Simulation summary

Crystal  Symmetry  Theory  Remark  Result
hexagonal KCo(HCO₂)₃  No. 182  r2SCAN+U  -  hull distance 120 meV per atom; D_calc 2.13 g/cc
tetragonal NbPS₆  No. 142  r2SCAN+rVV10 shifted to the HSE06 gap  -  ordinary refractive index at 589 nm 2.76; refractive index for 589 nm light polarised parallel to the c-axis 2.83
monoclinic yttrium zinc platinum oxide Y₂ZnPtO₆  No. 14  r²SCAN  -  electron effective mass 1.90 mₑ
tetragonal indium vanadium fluoride In₂VF₄  No. 139  HSE06  -  calculated energy band gap 1.4 eV
monoclinic C₆H₇N₃  No. 14  r2SCAN+rVV10  -  second-order elastic constant C46 0.1 GPa
orthorhombic zirconium aluminum silicide Zr₄Al₁₁Si  No. 47  r²SCAN  metallic, and in good metals electrons carry most of the heat  Pugh ratio (K/G) 1.28; P-wave velocity VP 7.36 km/s; vt 4.55 km/s; average acoustic velocity 5.02 km/s; Debye temperature θD 581 K; amorphous limit of the lattice thermal conductivity 1.4 W/(m·K)
hexagonal intermetallic Sc₆GaSn₂  No. 189  r²SCAN  -  imaginary part of the interband dielectric function at 0.5 eV 29; imaginary part of the interband dielectric function at 0.75 eV 17; imaginary part of the interband dielectric function at 1 eV 12; imaginary part of the interband dielectric function at 1.25 eV 14; imaginary part of the interband dielectric function at 1.5 eV 24; imaginary part of the interband dielectric function at 2 eV 21
Ba6Pt2AuN  R3  r²SCAN  metallic, and in good metals electrons carry most of the heat  Pugh ratio (K/G) 2.84; P-wave velocity VP 2.59 km/s; vt 1.27 km/s; average acoustic velocity 1.42 km/s; Debye temperature θD 128 K; amorphous limit of the lattice thermal conductivity 0.26 W/(m·K)
orthorhombic SrK₄P₂S₈  No. 72  r2SCAN+rVV10  -  hull distance 0.0 meV per atom; E_coh 3.77 eV per atom; D_calc 2.43 g/cc
orthorhombic CmSb₃O₉  No. 63  r²SCAN  -  mean net Bader charge per curium atom 2.29 e; average QTAIM charge of Sb 3.11 e; average QTAIM charge of O -1.29 e
monoclinic rubidium cadmium tin phosphide Rb₂Cd₃SnP₄  No. 8  HSE06  -  calculated min. direct gap 0.12 eV; calculated band gap with SOC 0.12 eV; calculated lowest direct bandgap including spin-orbit interaction 0.12 eV
Y8MgAg2  C2/m  r²SCAN  -  intraband plasma frequency 1.54 eV; RMS Fermi velocity 1.93 ×10⁵ m/s; resistivity–mean free path product (ρλ) 43.3 ×10⁻¹⁶ Ω m²; lowest Drude plasma frequency 1.44 eV; maximum plasma energy ħω_p 1.60 eV; product of resistivity and electron mean free path along the most favourable axis 39.3 ×10⁻¹⁶ Ω m²
tetragonal intermetallic TiRhGa₅  No. 123  r²SCAN  -  mean ε2 over 800–2500 nm (interband only, no Drude term) 23
cubic rubidium yttrium fluoride RbY₃F₁₀  No. 225  r²SCAN  -  Pugh ratio (K/G) 2.05; P-wave velocity VP 5.84 km/s; vt 3.17 km/s; average acoustic velocity 3.54 km/s; Debye temperature θD 438 K; amorphous limit of the lattice thermal conductivity 1.2 W/(m·K)
PrRu4P12  Im-3  r²SCAN  -  mean Pr Bader volume 18.3 Å³; mean Ru Bader volume 15.0 Å³; mean P Bader volume 15.4 Å³
orthorhombic platinum indium telluride PtInTe  No. 29  r²SCAN  -  mean energy of the filled tellurium 5s states measured from the Fermi level -11.59 eV; n(Te 5p) per atom summed over filled states 4.0; mean energy of the filled tellurium 5p states measured from the Fermi level -3.45 eV
orthorhombic barium lead selenide BaPb₂Se₃  No. 71  r2SCAN+rVV10  -  ΔEf -1.2 eV per atom
orthorhombic barium yttrium gold selenide BaYAuSe₃  No. 63  r2SCAN+rVV10  -  average QTAIM charge of Ba 1.45 e; average QTAIM charge of Y 1.96 e; average QTAIM charge of Au -0.24 e; average QTAIM charge of Se -1.06 e
cubic nickel rhodium copper germanide NiRhCuGe  No. 216  r²SCAN  -  optical absorption per unit volume of a small spherical particle in water between 400 and 700 nm 20 μm²/μm³; optical absorption per unit volume of a small spherical particle in water between 700 and 1350 nm 6.5 μm²/μm³
Mg6Zn5  C2/m  r²SCAN  -  n(Zn 3d) per atom summed over filled states 10; mean energy of the filled zinc 3d states measured from the Fermi level -7.68 eV
orthorhombic Au₂AgMg₃YGd₂  No. 38  r²SCAN  -  Gd-site μ_spin magnitude (incl. SOC) 7.20 μ_B
orthorhombic barium copper fluoride Ba₃Cu₂F₁₂  No. 58  r²SCAN  -  ΔEf -3.1 eV per atom
tetragonal Ag₂RbAsO₄  No. 121  r²SCAN  -  n(Rb 4p) per atom summed over filled states 6.0; normalized first moment of the occupied Rb 4p projected density of states about the VBM -9.95 eV; n(Ag 4d) per atom summed over filled states 9.9; normalized first moment of the occupied Ag 4d projected density of states about the VBM -2.12 eV; n(As 4s) per atom summed over filled states 0.5; normalized first moment of the occupied As 4s projected density of states about the VBM -9.18 eV
chalcopyrite BeGeAs₂  -  r2SCAN + SOC  -  VB split-off energy 0.31 eV; valence-band spin splitting 0.00 meV; spin-splitting coefficient αVB 0.06 eV Å; spin-orbit-induced spin splitting in the conduction band 1 meV